* In4AlP4Sb (Imm2): DFT-PBEsol S-wave velocity of the polycrystalline material 2.533 km s⁻¹, elastic Debye temperature θ_D 284.6 K
* CuZn2P2O8 (P-1): DFT-PBEsol S-wave velocity of the polycrystalline material 3.098 km s⁻¹, elastic Debye temperature θ_D 461.8 K
* ordered CsMg0.5Zn0.5TlF4 (Amm2): SevenNet-l3i5+D3(BJ) (machine-learned potential) S-wave velocity of the polycrystalline material 1.489 km s⁻¹, elastic Debye temperature θ_D 188.5 K
* Fe2Pd3Ni7 (Cmmm): EAM (force field) S-wave velocity of the polycrystalline material 2.334 km s⁻¹, elastic Debye temperature θ_D 339.2 K
* TiAgAuGa (P4/nmm): MACE-MPA-0 (machine-learned potential) S-wave velocity of the polycrystalline material 1.434 km s⁻¹, elastic Debye temperature θ_D 187.8 K
* KAlTi2O6 (C2/c): DFT-PBEsol S-wave velocity of the polycrystalline material 3.224 km s⁻¹, elastic Debye temperature θ_D 438.5 K
* Cu12AlSn3 (P-6m2): PET-OMat-S (machine-learned potential) S-wave velocity of the polycrystalline material 2.226 km s⁻¹, elastic Debye temperature θ_D 308.7 K
* RhCo3Ni2 (P3m1): DFT-PBEsol S-wave velocity of the polycrystalline material 3.339 km s⁻¹, elastic Debye temperature θ_D 497.8 K